First-principles data

* cubic Zn4PdU [No. 216]: r²SCAN mean density of states in a window of roughly ±0.2 eV centred on EF 1.030 states/eV per atom, spin polarisation in the vicinity of the Fermi level 60.61 %, max. atomic spin moment ms 2.781 μ_B